Computed values

Task: estimate the HISS result for a Si dangling bond (backed by three C) with added S near the interface of SiO2 on the polar faces of 4H-SiC (0.8 Å into the 4H-SiC from interface 1, the Si face, (0001), of 4H-SiC against SiO2) (remark: one site in one model; the site was built around H, so may be tight; a lower structure may be missing; the passivant also bonds to other atoms; not checked against measurements).
Answer: passivation reaction energy (negative if exothermic) exchanging atoms with orthorhombic S8 (Fermi level at mid-gap of 4H-SiC) 0.33 eV and passivation reaction energy (negative if exothermic) from H2S, releasing H2 (Fermi level at mid-gap of 4H-SiC) 0.82 eV

Q: What does DFT-HSE06 give for an O vacancy plus S close to the interface between amorphous Al2O3 and β-phase Ga2O3(-201) (interface 1, 1.1 Å deep in β-Ga2O3) (remark: one site in one model; not checked against measurements)?
A: The passivation reaction energy (negative if exothermic) exchanging atoms with orthorhombic S8 (Fermi level at mid-gap of β-Ga2O3) is 0.87 eV and the passivation reaction energy (negative if exothermic) from H2S, releasing H2 (Fermi level at mid-gap of β-Ga2O3) is 1.29 eV.

Q: What does DFT-r2SCAN give for a vacancy on an N site with S incorporated, near the interface of SiO2 on Si3N4 (depth in a-SiO2 = 1.1 Å, relative to interface 1) (remark: one site in one model; the defect moves or rebonds away from this site; its rebonding leaves an atom further out short of a bond; not checked against measurements)?
A: The reaction energy for defect passivation referenced to orthorhombic S8 (negative for exothermic), Fermi level at gap centre of amorphous Si3N4 is 0.20 eV and the passivation reaction energy ΔE (reactant H2S, product H2, negative if exothermic), E_F at amorphous Si3N4 midgap is 0.48 eV.

Task: estimate the DFT-HSE06 result for O vacancy with added S near the amorphous SiO2/amorphous InGaZnO4 interface (depth in a-InGaZnO4 = 0.7 Å, relative to interface 2) (remark: one site in one model; a lower structure may be missing; not checked against measurements).
Answer: reaction energy for defect passivation referenced to orthorhombic S8 (negative for exothermic), Fermi level at gap centre of amorphous InGaZnO4 0.86 eV and passivation reaction energy ΔE (reactant H2S, product H2, negative if exothermic), E_F at amorphous InGaZnO4 midgap 1.29 eV